Computed values

Crystal & Case & Method & Remark & Result \\
\hline
amorphous oxide with a metal composition of In:Ga:Zn = 2:3:1 & Ga atom (bonded to 4 O at 1.80 to 1.93 Å), quenched, defect-free, sample ID 6 & HSE06 on r²SCAN geometries & such values missed their lab check; a learned potential made the glass & C_Q (e²qQ/h) of ⁷¹Ga 29.9 MHz \\
a-In-Ga-O (cation ratio In:Ga = 1:5) & Ga atom (bonded to 4 O; 3.75 Å from the defect) at an O vacancy with one H 3.2 Å away (charge -1; as H on metal; the missing O was bonded to 3 Ga; the metals nearest to the vacant site are Ga at 1.6 Å, In at 1.8 Å, Ga at 2.1 Å, Ga at 3.1 Å and Ga at 3.4 Å) & LAK on r²SCAN geometries & such values missed their lab check; a learned potential made the glass; metals trap two of the electrons, and in HSE06 such forms are almost never as stable as charge +1; the sign means little, as η is near 1 & C_Q (e²qQ/h) of ⁷¹Ga 17.6 MHz \\
a-Ga-Zn-O (cation ratio Ga:Zn = 1:1) & Ga atom (bonded to 4 O at 1.82 to 1.86 Å), quenched, defect-free, sample ID 4 & HSE06 on r²SCAN geometries & such values missed their lab check; a learned potential made the glass; the sign means little, as η is near 1 & C_Q (e²qQ/h) of ⁷¹Ga 10.3 MHz \\
a-Ga-Zn-O (cation ratio Ga:Zn = 2:1) & Ga atom (bonded to 4 O; 3.66 Å from the defect) at an O vacancy (charge 0; the missing O was bonded to 2 Ga and 1 Zn; nearest metals Ga at 1.4 Å, Ga at 1.5 Å, Zn at 2.1 Å, Zn at 3.1 Å and Ga at 3.1 Å) & HSE06 on r²SCAN geometries & such values missed their lab check; a learned potential made the glass & C_Q (e²qQ/h) of ⁷¹Ga -13.6 MHz \\
amorphous In-Ga oxide (In:Ga = 2:1) & Ga atom (bonded to 5 O at 1.87 to 2.07 Å), defect-free, quenched sample 4 & r2SCAN & such values missed their lab check; a learned potential made the glass & C_Q (e²qQ/h) of ⁷¹Ga 29.7 MHz; EFG asymmetry parameter η 0.42 \\
amorphous Ga-Zn oxide (Ga:Zn = 1:5) & Ga atom (bonded to 4 O; 2.54 Å from the defect) at interstitial H (charge +1; as a hydroxyl; nearest metals Zn at 2.4 Å, Ga at 2.5 Å, Zn at 2.6 Å, Zn at 2.6 Å and Zn at 2.8 Å) & r2SCAN & such values missed their lab check; a learned potential made the glass; includes a lasting rearrangement of the glass & C_Q (e²qQ/h) of ⁷¹Ga -14.9 MHz; EFG asymmetry parameter η 0.84 \\
a-Ga-Zn-O (cation ratio Ga:Zn = 5:1) & Ga atom (bonded to 5 O at 1.87 to 1.97 Å), quenched, defect-free, sample ID 3 & r2SCAN & such values missed their lab check; a learned potential made the glass; the sign means little, as η is near 1 & C_Q (e²qQ/h) of ⁷¹Ga 8.4 MHz; EFG asymmetry parameter η 0.98 \\
amorphous In-Ga-Zn oxide (In:Ga:Zn = 1:4:1) & Ga atom (bonded to 4 O at 1.81 to 1.87 Å) (the higher in coupling of 2 such), defect-free, quenched sample 5 & r2SCAN & such values missed their lab check; a learned potential made the glass & C_Q (e²qQ/h) of ⁷¹Ga 11.3 MHz; EFG asymmetry parameter η 0.85 \\
amorphous In-Ga oxide (In:Ga = 1:2) & Ga atom (bonded to 5 O at 1.86 to 2.14 Å), defect-free, quenched sample 5 & HSE06 on r²SCAN geometries & such values missed their lab check; a learned potential made the glass; the sign means little, as η is near 1 & C_Q (e²qQ/h) of ⁷¹Ga 21.4 MHz \\
amorphous oxide with a metal composition of In:Ga:Zn = 2:1:2 & Ga atom (with a share of the trapped electrons; neighbours O at 1.86, 1.95 and 1.98 Å; nearest metal In at 2.62 Å; 1.84 Å from the defect) at an O vacancy holding one H (charge -1; as H on metal; the missing O was bonded to 3 In and 1 Ga; nearest metals Ga at 1.8 Å, In at 2.2 Å, In at 2.4 Å, In at 2.5 Å and Ga at 3.4 Å) & r2SCAN & such values missed their lab check; a learned potential made the glass; it may ionize in a larger cell; metals trap two of the electrons, and in HSE06 such forms are almost never as stable as charge +1 & C_Q (e²qQ/h) of ⁷¹Ga -26.0 MHz; EFG asymmetry parameter η 0.39 \\
amorphous In-Ga-Zn oxide (In:Ga:Zn = 1:3:6) & Ga atom (bonded to 4 O; 3.63 Å from the defect) at an O vacancy (charge +2; the missing O was bonded to 2 Ga and 2 Zn; nearest metals Zn at 2.1 Å, Ga at 2.5 Å, Zn at 2.5 Å, Ga at 3.3 Å and Ga at 3.3 Å) & LAK on r²SCAN geometries & such values missed their lab check; a learned potential made the glass; includes a lasting rearrangement of the glass & C_Q (e²qQ/h) of ⁷¹Ga -17.8 MHz \\
amorphous oxide with a metal composition of In:Ga:Zn = 3:1:1 & Ga atom (bonded to 4 O; to 5 O without the defect; 3.89 Å from the defect) at an O vacancy with one H 2.7 Å away (charge -1; as H on metal; the missing O was bonded to 2 In and 1 Ga; the metals nearest to the vacant site are In at 1.5 Å, Ga at 1.7 Å, In at 2.9 Å, Zn at 3.2 Å and In at 3.3 Å) & HSE06 on r²SCAN geometries & such values missed their lab check; a learned potential made the glass; metals trap two of the electrons, and in HSE06 such forms are almost never as stable as charge +1; includes a lasting rearrangement of the glass & C_Q (e²qQ/h) of ⁷¹Ga -28.8 MHz \\
glassy Ga2O3 & Ga atom (bonded to 4 O; to 5 O without the defect; 2.49 Å from the defect) at an O vacancy (charge +2; the missing O was bonded to 3 Ga; nearest metals Ga at 1.6 Å, Ga at 2.5 Å, Ga at 2.7 Å, Ga at 3.2 Å and Ga at 3.3 Å) & LAK on r²SCAN geometries & such values missed their lab check; a learned potential made the glass & C_Q (e²qQ/h) of ⁷¹Ga -17.8 MHz \\
amorphous Ga-Zn oxide (Ga:Zn = 1:2) & Ga atom (bonded to 4 O; 3.23 Å from the defect) at interstitial H (charge -1; as a hydroxyl; nearest metals Zn at 2.4 Å, Zn at 2.5 Å, Zn at 2.6 Å, Zn at 2.6 Å and Ga at 3.2 Å) & r2SCAN & such values missed their lab check; a learned potential made the glass; metals trap two of the electrons, and in HSE06 such forms are almost never as stable as charge +1; includes a lasting rearrangement of the glass; the sign means little, as η is near 1 & C_Q (e²qQ/h) of ⁷¹Ga -12.1 MHz; EFG asymmetry parameter η 0.91 \\
a-InGaZnO4 obtained at a quenching rate of 3 K ps⁻¹ & Ga atom (bonded to 4 O at 1.82 to 1.86 Å) (the highest in coupling of 3 such), quenched, defect-free, sample ID 6 & r2SCAN & such values missed their lab check; a learned potential made the glass; the sign means little, as η is near 1 & C_Q (e²qQ/h) of ⁷¹Ga 7.1 MHz; EFG asymmetry parameter η 0.92 \\
amorphous In-Ga oxide (In:Ga = 1:1) & Ga atom (bonded to 4 O; 3.26 Å from the defect) at interstitial H (charge -1; as a hydroxyl; nearest metals Ga at 2.4 Å, In at 2.5 Å, In at 2.6 Å, Ga at 3.1 Å and In at 3.2 Å) & LAK on r²SCAN geometries & such values missed their lab check; a learned potential made the glass; metals trap two of the electrons, and in HSE06 such forms are almost never as stable as charge +1; includes a lasting rearrangement of the glass & C_Q (e²qQ/h) of ⁷¹Ga -18.3 MHz \\